First-principles data

r²SCAN run on Sc₂TaW₅Re (space group I4mm, No. 107) finished: formation energy = -0.1 eV atom⁻¹